Computed values

Calculations on GaAl3As2Sb2 (Cm) with TM yield a volume of 25.6 Å³/atom. Calculations on a neutral silver-on-selenium antisite defect (next to 1 Ag, 2 Na and 3 Y) in NaY₂AgSe₄ (P2/m) (supercell size: 32 atoms) with r2SCAN (remark: doubtful: the moment doesn't fit the electron count, so bands are partly filled on this k-mesh) yield a net spin moment of the cell of 0.619 μB and a largest spin moment on one atom of 0.076 μB.